Computed values

According to HSE06 + one-dimensional multiphonon theory, the point defect Wᵢ in m-hafnium dioxide (total spin moment of 0 μB in the +2 charge state and 1 μB in the +1 charge state) (remark: near or past the s-wave limit, so it only shows fast capture; depends on where the coupling is taken; such values missed their lab check badly, and real capture can be far faster) has a direct multiphonon electron capture cross-section at 300 K, charge state +2 of 1.7e-14 cm², a direct multiphonon electron capture cross-section at 150 K, charge state +2 of 2.6e-14 cm², a direct multiphonon electron capture cross-section at 450 K, charge state +2 of 1.5e-14 cm², a Cn (300 K, direct multiphonon capture, defect charge q = +2 before capture) of 1.6e-07 cm³/s and a local Arrhenius activation energy of the electron-capture cross-section σn at about 300 K, trap charge +2 before capture of -0.01 eV.